tetragonal V2PtNi3 in P4/mmm by GGA-PBEsol → bulk elastic modulus 240 GPa